First-principles data

Within r²SCAN, Ag2ZnF8 (P21/c) is found to have an average phonon frequency of the Ag atoms of 198 1/cm, an average phonon frequency of the Zn atoms of 183 1/cm and an average phonon frequency of the F atoms of 295 1/cm.
high-temperature Ba3Y(BO3)3 was studied in r²SCAN, where its average phonon frequency of the Ba atoms equals 103 1/cm, its average phonon frequency of the Y atoms equals 189 1/cm, its average phonon frequency of the B atoms equals 888 1/cm and its average phonon frequency of the O atoms equals 444 1/cm.
lanthanum(III) selenide (Pnma) was studied in r²SCAN+rVV10, where its average phonon frequency of the La atoms equals 110 1/cm and its average phonon frequency of the Se atoms equals 131 1/cm.
Within r²SCAN, Ag2HgSiSe2S2 (Fmm2) is found to have an average phonon frequency of the Ag atoms of 69 1/cm, an average phonon frequency of the Hg atoms of 52 1/cm, an average phonon frequency of the Si atoms of 359 1/cm, an average phonon frequency of the Se atoms of 150 1/cm and an average phonon frequency of the S atoms of 249 1/cm.